crystal; system; theory; remark; result
HfCl4 on dried a-SiO2, free OH density 1.4 × 10¹⁴ cm⁻², with strained, exposed Si; molecular adsorbate, areal density 0.69 nm⁻²; RPA+rSE@PBEsol//r²SCAN+rVV10; "not checked against measurements; one small patch, and a learned potential made the glass; the surface is metastable, as it has a lower form; at best metastable, as a reacted form is lower in r2SCAN+rVV10"; adsorbate binding energy Eb (more negative = stronger binding) -1.22 eV
adsorbed AlCl on Mo(111); -; r²SCAN+rVV10//rev-vdW-DF2; "the same calculation in rev-vdW-DF2 missed its lab check; some starts fell apart, so it may be short-lived"; "adsorption energy ΔE_ads (exothermic negative) -4.14 eV; energy of formation from Al(s), HCl(g) and H2(g) -3.37 eV"
SiH4 adsorption on hydroxylated hexagonal La2O3(0001), OH coverage 10.0 nm⁻²; molecular adsorbate, areal density 0.83 nm⁻²; RPA@PBEsol//r²SCAN+rVV10; "not checked against measurements; one of several forms of this termination; the surface is metastable, as it has a lower form"; adsorbate binding energy Eb (more negative = stronger binding) -0.16 eV
HCN adsorbate on Si-terminated RhSi(011) with the MnP structure (lattice axes b < a < c); -; r²SCAN+rVV10//rev-vdW-DF2; the same calculation in rev-vdW-DF2 missed its lab check; "adsorption energy ΔE_ads (exothermic negative) -1.18 eV; reaction energy to form it from the gases CH4, NH3 and H2 2.41 eV"
Si-terminated TiSi(210) slab with HBr adsorbed (bulk axes b < c < a); -; optB88-vdW//rev-vdW-DF2; the same calculation in rev-vdW-DF2 missed its lab check; adsorption energy ΔE_ads (exothermic negative) -0.56 eV
Al(C2H5)2F surface species on a RuAl(100) slab with aluminum termination; -; rev-vdW-DF2; this method missed its lab check; "adsorption energy ΔE_ads (exothermic negative) -2.08 eV; formation energy taking Al(s), CH4(g), HF(g) and H2(g) as the reference states -0.57 eV"
adsorbed C2H4 on W(110); -; RPBE//rev-vdW-DF2; the same calculation in rev-vdW-DF2 missed its lab check; "adsorption energy ΔE_ads (exothermic negative) -1.05 eV; formation energy with CH4(g) and H2(g) as reference states 1.37 eV"
1,3-dimethylimidazol-2-ylidene adsorbed on TiN(111), with a full layer of NH in the places of the next N; molecular adsorbate, areal density 1.08 nm⁻²; rev-vdW-DF2; "not checked against measurements; an idealized termination"; adsorbate binding energy Eb (more negative = stronger binding) -0.56 eV
HBr adsorbed on fluorinated β-Ga2O3(010), with 2.9 terminal F and 8.7 bridging F per nm²; coverage 0.73 per nm², intact; rev-vdW-DF2//r²SCAN+rVV10; "not checked against measurements; the surface is metastable, as it has a lower form; at best metastable, as a reacted form is lower in r2SCAN+rVV10"; adsorbate binding energy Eb (more negative = stronger binding) -0.61 eV
dicobalt hexacarbonyl tert-butylacetylene adsorbed on Ge(100)-(2×1), with one H on each dimer atom; coverage 0.78 per nm², intact; r²SCAN+rVV10; not checked against measurements; adsorbate binding energy Eb (more negative = stronger binding) -0.65 eV
C2H6 on the mixed cobalt/silicon-terminated CoSi (100) surface; -; r²SCAN+rVV10//rev-vdW-DF2; "the same calculation in rev-vdW-DF2 missed its lab check; the slab's lower magnetic state isn't used"; "adsorption energy ΔE_ads (exothermic negative) -0.45 eV; formation energy with CH4(g) and H2(g) as reference states 0.35 eV"
CF/a-HfO2 with 6.7 surface OH groups per nm²; molecular adsorbate, areal density 0.84 nm⁻²; r²SCAN+rVV10; "not checked against measurements; one small patch, and a learned potential made the glass; at best metastable, as a reacted form is lower in r2SCAN+rVV10; a bond of the surface opens"; adsorbate binding energy Eb (more negative = stronger binding) -2.64 eV
adsorbed NH3 on Ru(10-11); -; RPBE//rev-vdW-DF2; the same calculation in rev-vdW-DF2 missed its lab check; adsorption energy ΔE_ads (exothermic negative) -0.73 eV
Pt(MeCp)Me3 adsorbed on a free monolayer of MoS2, with one top S in 16 missing; coverage 0.72 per nm², intact; HSE06-D3//r²SCAN+rVV10; "not checked against measurements; a bond of the surface opens"; adsorbate binding energy Eb (more negative = stronger binding) -0.95 eV
Al(CH3)F2 on the mixed aluminum/nickel-terminated NiAl (110) surface; -; r²SCAN+rVV10//rev-vdW-DF2; the same calculation in rev-vdW-DF2 missed its lab check; "adsorption energy ΔE_ads (exothermic negative) -2.04 eV; formation energy taking Al(s), CH4(g), HF(g) and H2(g) as the reference states -4.07 eV"
AlMe2(OiPr) adsorbed on bare rutile TiO2(110); molecular adsorbate, areal density 0.87 nm⁻²; RPBE-D3//r²SCAN+rVV10; "not checked against measurements; depends on the slab's thickness; counts from the monomer, though the vapour can be largely dimers; at best metastable, as a reacted form is lower in r2SCAN+rVV10"; adsorbate binding energy Eb (more negative = stronger binding) -2.40 eV